According to DFT-r2SCAN, Co2Pd2Zn9 (I-43m) has a mass density of 8.39 g/cm³, a ΔE vs. competing phases of 107 meV atom⁻¹, an atomisation energy per atom of 2.53 eV per atom and a D(E_F) of 0.39 per eV per atom. According to G₀W₀@r2SCAN, cubic TiGeNOF9 (P2_13) (start: r²SCAN) has a smallest direct quasiparticle gap from G0W0 on top of r2SCAN of 7.76 eV and a direct QP gap minus fundamental QP gap (G_0W_0 from r2SCAN) of 0.02 eV. At the r2SCAN+rVV10 level, orthorhombic Rh3SbTe5 (Pnma) shows a volume per atom of 23.4 A^3/atom. According to DFT-r2SCAN, tetragonal Ta4N (I4_1md) has a calculated band gap of 0.00 eV. According to DFT-r2SCAN, a (100) slab of triclinic Ag3Mn(NO3)F6 (P1) (remark: may be polar) has a surface energy per unit area of 0.32 J m⁻². At the a fit to the RPA's screening (on r2SCAN's bands) level, monoclinic BaSrYTaO6 (Pc) shows an inverse screening length μ of 1.40 Å⁻¹. According to r2SCAN+U, monoclinic CaLaMnTaO6 (P2_1) has a net spin moment of 0.00 μB per atom. At the DFT-r2SCAN level, Pd20Te7 (R-3) shows an enthalpy of formation of -0.28 eV per atom. At the DFT-HSE06 level, monoclinic La2ScAlO6 (P2_1/c) shows a calculated band gap of 5.91 eV. At the DFT-r2SCAN level, cubic TiVMn2 (Fm-3m) shows a net spin moment of 0.21 μB per atom. At the PBEsol+Gutzwiller level, Co3Ni2PdCu4 (P4/mmm) (bands: pbesol) shows a ratio of the Gutzwiller effective mass to the band mass of 1.27, a Sommerfeld constant per mole of formula units from the Gutzwiller method of 28.6 mJ/(mol K²) and a r.m.s. on-site magnetic moment per Cartesian component at the largest-moment site (Gutzwiller method) of 1.71 μ_B. At the r2SCAN+U level, triclinic Cu2ZnMn(AsO4)2 (P1) shows a bulk modulus of 51 GPa. According to DFT-r2SCAN, triclinic Sb2Si3S6 (P-1) has an enthalpy of formation of -0.61 eV per atom. At the r2SCAN+rVV10 level, triclinic NiFe2V4B7N7Br6Cl8 (P1) (remark: the magnetic order is undecided) shows a net spin moment of 0.00 μB per atom. According to r2SCAN+rVV10, monoclinic InNbF8 (P2_1) has a net spin moment of 0.00 μB per atom. According to r2SCAN with spin-orbit coupling, rhombohedral BiInTeSe (R-3m) has a signed inversion gap at the r2SCAN level (positive if normal, negative if inverted) of 0.57 eV.